ωB97M-V//ωB97X-D3(BJ) gives gaseous CoCp(CO)(OH2)⁻ (in loosely held pieces, anion of: aqua(carbonyl)(cyclopentadienyl)cobalt) (remark: spin-contaminated) a ground-state spin multiplicity of 2.
ωB97M-V//ωB97X-V gives gaseous Ru(HCOO)Cl3 a ground-state spin multiplicity of 3.
ωB97M-V//ωB97X-D3(BJ) predicts that gaseous Rh(NH2)2F4 has a ground-state spin multiplicity of 4.
ωB97M-V//ωB97X-D3(BJ) gives gaseous Rh(GeH2Cl)Cl2 a ground-state spin multiplicity of 3.